orthorhombic AsB2In2N3 in #25 was studied in HSE06, where its density of states within about 0.2 eV of the Fermi energy equals 0.168 states/eV per atom.